First-principles data

Q: What does RPBE//rev-vdW-DF2 give for Al(CH3)I2 adsorbed on Al-terminated Al3Ta(110) (remark: the same calculation in rev-vdW-DF2 missed its lab check on binding energies)?
A: The adsorption free energy in the harmonic approximation at 200 °C and 10 Pa is 0.20 eV, the adsorption free energy in the harmonic approximation at 300 °C and 10 Pa is 0.48 eV and the adsorption free energy in the harmonic approximation at 400 °C and 10 Pa is 0.75 eV.

Task: estimate the r2SCAN+rVV10//rev-vdW-DF2 result for Al(CH3)2Cp adsorbed on Al/Co-terminated CoAl(110) (remark: the same calculation in rev-vdW-DF2 missed its lab check on binding energies; some starts fell apart, so it may be short-lived; the slab's lower magnetic state isn't used).
Answer: adsorption free energy in the harmonic approximation at 200 °C and 10 Pa -0.88 eV, adsorption free energy in the harmonic approximation at 300 °C and 10 Pa -0.55 eV and adsorption free energy in the harmonic approximation at 400 °C and 10 Pa -0.21 eV

Task: estimate the rev-vdW-DF2 result for Al(N(CH₃)₂)(CH₃)₂ fragment on the aluminum-terminated Al₃Ti(110) surface (remark: this method missed its lab check on binding energies; some starts fell apart, so it may be short-lived).
Answer: adsorption free energy in the harmonic approximation at 200 °C and 10 Pa -0.15 eV, adsorption free energy in the harmonic approximation at 300 °C and 10 Pa 0.16 eV and adsorption free energy in the harmonic approximation at 400 °C and 10 Pa 0.46 eV

Task: estimate the optB88-vdW//rev-vdW-DF2 result for CH₃CH₂NHCH₃* on Ru(101̄5) (remark: the same calculation in rev-vdW-DF2 missed its lab check on binding energies).
Answer: adsorption free energy in the harmonic approximation at 200 °C and 10 Pa -0.47 eV, adsorption free energy in the harmonic approximation at 300 °C and 10 Pa -0.21 eV and adsorption free energy in the harmonic approximation at 400 °C and 10 Pa 0.06 eV

Task: estimate the RPBE//rev-vdW-DF2 result for SiClI₃/TiSi(210) (Si termination, lattice parameters b < c < a) (remark: the same calculation in rev-vdW-DF2 missed its lab check on binding energies; an adsorbate has partly split; some starts fell apart, so it may be short-lived).
Answer: adsorption free energy in the harmonic approximation at 200 °C and 10 Pa 0.49 eV, adsorption free energy in the harmonic approximation at 300 °C and 10 Pa 0.74 eV and adsorption free energy in the harmonic approximation at 400 °C and 10 Pa 1.00 eV

Task: estimate the r2SCAN+rVV10//rev-vdW-DF2 result for SiBr₂Cl₂(ads) on Si-terminated TiSi₂(111), C54 phase (remark: the same calculation in rev-vdW-DF2 missed its lab check on binding energies).
Answer: adsorption free energy in the harmonic approximation at 200 °C and 10 Pa 0.85 eV, adsorption free energy in the harmonic approximation at 300 °C and 10 Pa 1.11 eV and adsorption free energy in the harmonic approximation at 400 °C and 10 Pa 1.36 eV

Q: What does r2SCAN+rVV10//rev-vdW-DF2 give for BCl₃* on Co(0001) (remark: the same calculation in rev-vdW-DF2 missed its lab check on binding energies)?
A: The adsorption free energy in the harmonic approximation at 200 °C and 10 Pa is -0.31 eV, the adsorption free energy in the harmonic approximation at 300 °C and 10 Pa is -0.07 eV and the adsorption free energy in the harmonic approximation at 400 °C and 10 Pa is 0.17 eV.

Task: estimate the rev-vdW-DF2 result for N₂H₄/ε-TaN(101̄1) (N-terminated surface) (remark: this method missed its lab check on binding energies).
Answer: adsorption free energy in the harmonic approximation at 200 °C and 10 Pa -0.71 eV, adsorption free energy in the harmonic approximation at 300 °C and 10 Pa -0.44 eV and adsorption free energy in the harmonic approximation at 400 °C and 10 Pa -0.18 eV

Q: What does optB88-vdW//rev-vdW-DF2 give for cyclo-CH(SiCl₃)CHCHCHCH_ads at the Ni/Si-terminated NiSi(111) surface (remark: the same calculation in rev-vdW-DF2 missed its lab check on binding energies)?
A: The adsorption free energy in the harmonic approximation at 200 °C and 10 Pa is -0.36 eV, the adsorption free energy in the harmonic approximation at 300 °C and 10 Pa is -0.04 eV and the adsorption free energy in the harmonic approximation at 400 °C and 10 Pa is 0.27 eV.

Q: What does r2SCAN+rVV10//rev-vdW-DF2 give for IrCp(CO)2 adsorbed on Ir(211) (remark: the same calculation in rev-vdW-DF2 missed its lab check on binding energies; a pose with a barely broken bond is lower; some starts fell apart, so it may be short-lived)?
A: The adsorption free energy in the harmonic approximation at 200 °C and 10 Pa is -4.06 eV, the adsorption free energy in the harmonic approximation at 300 °C and 10 Pa is -3.75 eV and the adsorption free energy in the harmonic approximation at 400 °C and 10 Pa is -3.44 eV.

Task: estimate the r2SCAN+rVV10//rev-vdW-DF2 result for Al(Me-amd)I2 adsorbed on Al-terminated θ-CuAl2(001) (Me-amd: N,N'-dimethylacetamidinate) (remark: the same calculation in rev-vdW-DF2 missed its lab check on binding energies).
Answer: adsorption free energy in the harmonic approximation at 200 °C and 10 Pa -0.56 eV, adsorption free energy in the harmonic approximation at 300 °C and 10 Pa -0.19 eV and adsorption free energy in the harmonic approximation at 400 °C and 10 Pa 0.17 eV

Task: estimate the r2SCAN+rVV10//rev-vdW-DF2 result for Mo(CO)₆ adspecies on the Si termination of tetragonal MoSi₂(112) (remark: the same calculation in rev-vdW-DF2 missed its lab check on binding energies; some starts fell apart, so it may be short-lived).
Answer: adsorption free energy in the harmonic approximation at 200 °C and 10 Pa 0.78 eV, adsorption free energy in the harmonic approximation at 300 °C and 10 Pa 1.07 eV and adsorption free energy in the harmonic approximation at 400 °C and 10 Pa 1.36 eV

Task: estimate the rev-vdW-DF2 result for AlHCl2 adsorbed on Mo(110) (remark: this method missed its lab check on binding energies; some starts fell apart, so it may be short-lived).
Answer: adsorption free energy in the harmonic approximation at 200 °C and 10 Pa -1.34 eV, adsorption free energy in the harmonic approximation at 300 °C and 10 Pa -1.08 eV and adsorption free energy in the harmonic approximation at 400 °C and 10 Pa -0.83 eV

Q: What does optB88-vdW//rev-vdW-DF2 give for CH₃NCH₂ on Si-terminated NiSi₂(111) (remark: the same calculation in rev-vdW-DF2 missed its lab check on binding energies)?
A: The adsorption free energy in the harmonic approximation at 200 °C and 10 Pa is -0.08 eV, the adsorption free energy in the harmonic approximation at 300 °C and 10 Pa is 0.19 eV and the adsorption free energy in the harmonic approximation at 400 °C and 10 Pa is 0.45 eV.

Q: What does r2SCAN+rVV10//rev-vdW-DF2 give for SiO on Si-terminated TaSi₂(101̄2) (remark: the same calculation in rev-vdW-DF2 missed its lab check on binding energies)?
A: The adsorption free energy in the harmonic approximation at 200 °C and 10 Pa is -1.75 eV, the adsorption free energy in the harmonic approximation at 300 °C and 10 Pa is -1.50 eV and the adsorption free energy in the harmonic approximation at 400 °C and 10 Pa is -1.25 eV.

Q: What does r2SCAN+rVV10//rev-vdW-DF2 give for Si-terminated IrSi(011) slab (axes b < a < c) carrying adsorbed SiH₃N(CH₃)₂ (remark: the same calculation in rev-vdW-DF2 missed its lab check on binding energies; a pose with a barely broken bond is lower; some starts fell apart, so it may be short-lived)?
A: The adsorption free energy in the harmonic approximation at 200 °C and 10 Pa is -0.36 eV, the adsorption free energy in the harmonic approximation at 300 °C and 10 Pa is -0.08 eV and the adsorption free energy in the harmonic approximation at 400 °C and 10 Pa is 0.19 eV.

Q: What does r2SCAN+rVV10//rev-vdW-DF2 give for Cl atom adsorbed on the Al/Ni-terminated (110) surface of NiAl (remark: the same calculation in rev-vdW-DF2 missed its lab check on binding energies)?
A: The adsorption free energy in the harmonic approximation at 200 °C and 10 Pa is -2.48 eV, the adsorption free energy in the harmonic approximation at 300 °C and 10 Pa is -2.28 eV and the adsorption free energy in the harmonic approximation at 400 °C and 10 Pa is -2.08 eV.

Q: What does r2SCAN+rVV10//rev-vdW-DF2 give for WOF₄ adspecies on the Si termination of tetragonal WSi₂(112) (remark: the same calculation in rev-vdW-DF2 missed its lab check on binding energies)?
A: The adsorption free energy in the harmonic approximation at 200 °C and 10 Pa is 0.60 eV, the adsorption free energy in the harmonic approximation at 300 °C and 10 Pa is 0.85 eV and the adsorption free energy in the harmonic approximation at 400 °C and 10 Pa is 1.09 eV.

Q: What does optB88-vdW//rev-vdW-DF2 give for Ir(acac)3 adsorbed on Al/Ir-terminated IrAl(110) (acac: acetylacetonate) (remark: the same calculation in rev-vdW-DF2 missed its lab check on binding energies)?
A: The adsorption free energy in the harmonic approximation at 200 °C and 10 Pa is 0.26 eV, the adsorption free energy in the harmonic approximation at 300 °C and 10 Pa is 0.63 eV and the adsorption free energy in the harmonic approximation at 400 °C and 10 Pa is 0.99 eV.

Q: What does rev-vdW-DF2 give for HMe-amd adsorbed on Sc/Si-terminated ScSi(010) (axes c < a < b) (HMe-amd: N,N'-dimethylacetamidine) (remark: this method missed its lab check on binding energies; the program warned about an electronic state)?
A: The adsorption free energy in the harmonic approximation at 200 °C and 10 Pa is -0.27 eV, the adsorption free energy in the harmonic approximation at 300 °C and 10 Pa is 0.02 eV and the adsorption free energy in the harmonic approximation at 400 °C and 10 Pa is 0.31 eV.

Task: estimate the rev-vdW-DF2 result for CH₃N(CH₃)CHO* on Cu(111) (remark: this method missed its lab check on binding energies).
Answer: adsorption free energy in the harmonic approximation at 200 °C and 10 Pa 0.61 eV, adsorption free energy in the harmonic approximation at 300 °C and 10 Pa 0.86 eV and adsorption free energy in the harmonic approximation at 400 °C and 10 Pa 1.10 eV

Q: What does r2SCAN+rVV10//rev-vdW-DF2 give for WF₃* on W(110) (remark: the same calculation in rev-vdW-DF2 missed its lab check on binding energies)?
A: The adsorption free energy in the harmonic approximation at 200 °C and 10 Pa is -4.16 eV, the adsorption free energy in the harmonic approximation at 300 °C and 10 Pa is -3.88 eV and the adsorption free energy in the harmonic approximation at 400 °C and 10 Pa is -3.59 eV.

Q: What does rev-vdW-DF2 give for AlH2F adsorbed on Rh(111) (remark: this method missed its lab check on binding energies; a bond is so stretched that an adsorbate may be little more than its pieces)?
A: The adsorption free energy in the harmonic approximation at 200 °C and 10 Pa is -2.36 eV, the adsorption free energy in the harmonic approximation at 300 °C and 10 Pa is -2.11 eV and the adsorption free energy in the harmonic approximation at 400 °C and 10 Pa is -1.88 eV.

Task: estimate the optB88-vdW//rev-vdW-DF2 result for SiCl₃N(CH₃)₂(ads) on CoSi₂(110) with Co/Si termination (remark: the same calculation in rev-vdW-DF2 missed its lab check on binding energies).
Answer: adsorption free energy in the harmonic approximation at 200 °C and 10 Pa 0.49 eV, adsorption free energy in the harmonic approximation at 300 °C and 10 Pa 0.76 eV and adsorption free energy in the harmonic approximation at 400 °C and 10 Pa 1.02 eV

Q: What does rev-vdW-DF2 give for SiH₃OH on CsCl-type RuSi(110) terminated by both Ru and Si (remark: this method missed its lab check on binding energies)?
A: The adsorption free energy in the harmonic approximation at 200 °C and 10 Pa is -0.50 eV, the adsorption free energy in the harmonic approximation at 300 °C and 10 Pa is -0.24 eV and the adsorption free energy in the harmonic approximation at 400 °C and 10 Pa is 0.01 eV.

Task: estimate the rev-vdW-DF2 result for Al(N(CH3)2)2Cl adsorbed on Al/Rh-terminated RhAl(110) (remark: this method missed its lab check on binding energies).
Answer: adsorption free energy in the harmonic approximation at 200 °C and 10 Pa -1.19 eV, adsorption free energy in the harmonic approximation at 300 °C and 10 Pa -0.87 eV and adsorption free energy in the harmonic approximation at 400 °C and 10 Pa -0.56 eV

Task: estimate the rev-vdW-DF2 result for H₂O(ads) on CoSi(100) with Co/Si termination (remark: this method missed its lab check on binding energies).
Answer: adsorption free energy in the harmonic approximation at 200 °C and 10 Pa 0.45 eV, adsorption free energy in the harmonic approximation at 300 °C and 10 Pa 0.66 eV and adsorption free energy in the harmonic approximation at 400 °C and 10 Pa 0.88 eV

Task: estimate the optB88-vdW//rev-vdW-DF2 result for SiBrCl3 adsorbed on Si-terminated NbSi2(10-12) (remark: the same calculation in rev-vdW-DF2 missed its lab check on binding energies).
Answer: adsorption free energy in the harmonic approximation at 200 °C and 10 Pa 0.71 eV, adsorption free energy in the harmonic approximation at 300 °C and 10 Pa 0.96 eV and adsorption free energy in the harmonic approximation at 400 °C and 10 Pa 1.20 eV

Q: What does optB88-vdW//rev-vdW-DF2 give for SiCl₃OH on Si-terminated Mo₅Si₃(110) (remark: the same calculation in rev-vdW-DF2 missed its lab check on binding energies)?
A: The adsorption free energy in the harmonic approximation at 200 °C and 10 Pa is 0.68 eV, the adsorption free energy in the harmonic approximation at 300 °C and 10 Pa is 0.93 eV and the adsorption free energy in the harmonic approximation at 400 °C and 10 Pa is 1.18 eV.

Task: estimate the RPBE//rev-vdW-DF2 result for cod adsorbed on Si-terminated PtSi(011) (axes b < a < c) (cod: 1,5-cyclooctadiene) (remark: the same calculation in rev-vdW-DF2 missed its lab check on binding energies).
Answer: adsorption free energy in the harmonic approximation at 200 °C and 10 Pa 0.41 eV, adsorption free energy in the harmonic approximation at 300 °C and 10 Pa 0.70 eV and adsorption free energy in the harmonic approximation at 400 °C and 10 Pa 0.99 eV

Q: What does rev-vdW-DF2 give for AlCpI2 adsorbed on Al-terminated γ-TiAl(110) (remark: this method missed its lab check on binding energies; some starts fell apart, so it may be short-lived)?
A: The adsorption free energy in the harmonic approximation at 200 °C and 10 Pa is -0.57 eV, the adsorption free energy in the harmonic approximation at 300 °C and 10 Pa is -0.30 eV and the adsorption free energy in the harmonic approximation at 400 °C and 10 Pa is -0.03 eV.

Q: What does rev-vdW-DF2 give for cyclo[CH(SiI₃)CHCHCHCH] adsorbate on the Si-terminated (110) surface of Mo₃Si (remark: this method missed its lab check on binding energies)?
A: The adsorption free energy in the harmonic approximation at 200 °C and 10 Pa is -0.90 eV, the adsorption free energy in the harmonic approximation at 300 °C and 10 Pa is -0.61 eV and the adsorption free energy in the harmonic approximation at 400 °C and 10 Pa is -0.32 eV.